monoclinic MgAsS₃ in C2/m, #12, free carriers (electrons) / HSE06 + SOC / Seebeck coefficient at 300 K (doping 1e+18 per cm³) -565 μV/K / Seebeck coefficient at 300 K (doping 1e+19 per cm³) -368 μV/K / Seebeck coefficient at 300 K (doping 1e+20 per cm³) -180 μV/K / Seebeck coefficient at 300 K (doping 1e+21 per cm³) -57 μV/K